Computed values

When gaseous Ni(CO)3(PMe3) (name: tricarbonyl(trimethylphosphine)nickel) is calculated with ωB97X-D3(BJ), the distance between the central Ni atom and a coordinating C atom is 1.815 angstrom, the Ni–P distance is 2.204 angstrom, the θ_C-Ni-C is 113 ° and the θ_C-Ni-P is 106 °.

We ran optB88-vdW on rev-vdW-DF2 geometries on an ordered monolayer of the phosphonic acid C6H7O3P (R-PO(OH)2 → RPO3H* + ½ H2, R = phenyl) on W(110) (clean surface) (packing density 4.72 molecules/nm², 2 per supercell) (remark: not checked against measurements; noisy by about 0.05 eV) and found that its substrate workfunction (WF) before SAM deposition is 5.05 eV.

When the band of the Si-P stretch of PH2 bonded to Si (mixed with the motion of the slab's own bonds; one mode per cell) at the reacting site after the step PH3(g) → PH2* + H* (at the two atoms of one dimer (bare Si and bare Ge)) on silicon (001) (clean, 2x1 reconstruction) (2.4 nm² supercell) is calculated with r²SCAN+rVV10 (remark: the product may have lower forms), the avg. bond length (stretching bonds) is 2.267 angstrom, the Cartesian interatomic force constant along the bond is 9.4 eV/Å² and the contribution of the assigned motion to the band is 72 %.

When a peroxide defect formed by hole self-trapping (charge state +2) in amorphous In-Ga-Zn-O (In:Ga:Zn = 3:2:1) (in a few-Å radius around a VBM O site, initial first shell: 3 In at 2.01, 2.04, 2.11 Å, ε$_{F}$ at the CBM, w.r.t. the pristine host film) is calculated with r2SCAN (remark: a learned potential made the glass; not checked against measurements, and a related check on crystals missed; one site in one model), the formation energy at charge +2 is 2.38 eV.

We ran LC-ωPBE-D3(BJ)/SMD//B3LYP-D4 on the aqueous cleavage of the Si-O bond of SiH(OH)2-OSiH3 (a cluster model of hydrogen silsesquioxane) by water (helped by H3PO4) (3 additional explicit water molecules, 1 M etchant, associative mechanism) (remark: this method missed its lab check; the change with temperature is unreliable) and found that its common logarithm of the transition-state theory (TST) rate per bond per second in 1 molar etchant at 80 °C is -0.5 and its common logarithm of the transition-state theory (TST) rate per bond per second in 1 molar etchant at 160 °C is -0.1.

We ran optB88-vdW//rev-vdW-DF2 on CH2CHCCH adsorbed on Mo(321) (remark: the same calculation in rev-vdW-DF2 missed its lab check) and found that its E$_{ads}$ (negative if bound) is -4.76 eV and its formation energy referenced to gas-phase CH$_{4}$ and H$_{2}$ is 2.04 eV.

When the reaction O-H* + GaCl3 → O-GaCl2* + HCl on amorphous SiO2 with 4.1 OH per nm² (1.45 nm² cell, gas at 10 Pa) is calculated with transition-state theory on optB88-vdW//r²SCAN+rVV10 (remark: r2SCAN+rVV10 missed its lab check on sticking probabilities; one patch of a glass that a learned potential made; the adsorbed and transition states count from slightly different forms of the surface; the reference surface relaxed to a lower form; the slab has a lower form), the Arrhenius parameter E$_{a}$ for the rate constant from the adsorbed state at 250 °C is 0.68 eV and the log10 of the rate constant from the adsorbed state in s⁻¹ at 250 °C is 5.3.

When H2O adsorbed on GaAs(100)-(2×2), ending in As-S pairs (molecularly adsorbed at 0.78 per nm²) is calculated with r²SCAN+rVV10 (remark: not checked against measurements), the adsorption energy E$_{ads}$ (negative = exothermic) is -0.45 eV.